| crystal | symmetry | system | theory | remark | result |
|---|---|---|---|---|---|
| Ni4ScMg3 | P4/mmm | (110) facet, 10.9 Å thick film | r2SCAN+rVV10 | - | DOS near EF (about ±0.2 eV) 0.466 states/eV per atom |
| Ga5Co2Sr | Immm | (100) facet, 5.9 Å thick film | HSE06 hybrid DFT | - | DOS near EF (about ±0.2 eV) 0.370 states/eV per atom |
| CuNiLaCa | Amm2 | (110) facet, 7.1 Å thick film | optPBE-vdW | - | DOS near EF (about ±0.2 eV) 0.704 states/eV per atom |
| Sr2Pd4As3 | I-4m2 | (100) surface, 8.5 Å film | DFT (PBEsol) | doubtful | DOS near EF (about ±0.2 eV) 0.506 states/eV per atom |
| Au2SrGe2 | P4/nmm | (110) facet, 4.4 Å thick film | HSE12s | doubtful | DOS near EF (about ±0.2 eV) 0.403 states/eV per atom |
| ZnLaSi | P6_3/mmc | (11-20) facet, 6.3 Å thick film | r2SCAN+rVV10 | - | DOS near EF (about ±0.2 eV) 0.566 states/eV per atom |
| CoNbTa | Fmmm | - | r2SCAN meta-GGA | - | DOS near EF (about ±0.2 eV) 0.835 states/eV per atom |
| Ga5InMg6 | C2/m | (010) facet, 6.4 Å thick film | DFT (PBEsol) | - | DOS near EF (about ±0.2 eV) 0.527 states/eV per atom |
| CoWGe | P-62m | (10-10) facet, 5.2 Å thick film | DFT (PBEsol) | - | DOS near EF (about ±0.2 eV) 1.133 states/eV per atom; spin polarisation in the vicinity of the Fermi level -15.14 %; highest spin magnetic moment among all atomic sites 0.513 μB |
| Bi2ZnSc6 | P-62m | (10-10) facet, 13.5 Å thick film | DFT (PBEsol) | - | DOS near EF (about ±0.2 eV) 1.648 states/eV per atom |
| Mo3WNbTa | P2_1/m | (100) facet, 13.5 Å thick film | HSE06 hybrid DFT | doubtful | DOS near EF (about ±0.2 eV) 0.504 states/eV per atom |
| Nb2RhCo | P4/mmm | (110) surface, 5.9 Å film | r2SCAN+rVV10 | - | DOS near EF (about ±0.2 eV) 1.180 states/eV per atom |
| Ta2WMo2 | Fmm2 | - | r2SCAN+SOC | - | DOS near EF (about ±0.2 eV) 0.563 states/eV per atom |
| Al5Cu2Ni2Co | P4mm | (110) facet, 8.2 Å thick film | HSE06 hybrid DFT | - | DOS near EF (about ±0.2 eV) 0.255 states/eV per atom; highest spin magnetic moment among all atomic sites 1.617 μB |
| Au2ScSi | Cmcm | (001) facet, 3.5 Å thick film | HSE06 hybrid DFT | - | DOS near EF (about ±0.2 eV) 0.637 states/eV per atom |
| ZnHfMg | P4/nmm | (100) facet, 6.4 Å thick film | DFT (PBEsol) | - | DOS near EF (about ±0.2 eV) 0.772 states/eV per atom |
| Pt4Co2Fe3 | C2/m | - | r2SCAN meta-GGA | - | DOS near EF (about ±0.2 eV) 0.461 states/eV per atom; spin polarisation in the vicinity of the Fermi level -40.73 %; highest spin magnetic moment among all atomic sites 3.257 μB |
| Sn4NiCo | R-3m | (11-20) facet, 6.5 Å thick film | DFT-LDA | doubtful | DOS near EF (about ±0.2 eV) 0.768 states/eV per atom |
| ZnAu2Hf | Fm-3m | - | HSE06 hybrid DFT | - | DOS near EF (about ±0.2 eV) 0.334 states/eV per atom; mean magnitude of the group velocity on the Fermi surface 8.517 10⁵ m/s |
| CoZr2Ge | P2_1/m | (001) facet, 6.9 Å thick film | r2SCAN+rVV10 | - | DOS near EF (about ±0.2 eV) 0.846 states/eV per atom |
| ZnIrMg | - | (110) slab, thickness of about 9 Å, with substitution of the outermost Mg by Cd | r2SCAN meta-GGA | - | DOS near EF (about ±0.2 eV) 0.456 states/eV per atom |
| Zn2Fe | I4/mmm | (110) facet, 3.6 Å thick film | DFT (PBEsol) | - | DOS near EF (about ±0.2 eV) 0.425 states/eV per atom; highest spin magnetic moment among all atomic sites 2.448 μB |
| HfSb2 | I4/mcm | - | DFT-LDA | - | DOS near EF (about ±0.2 eV) 0.245 states/eV per atom |
| FeCr2S4 | C2/m | (001) surface, 5.1 Å film | DFT (PBEsol) | - | DOS near EF (about ±0.2 eV) 0.484 states/eV per atom |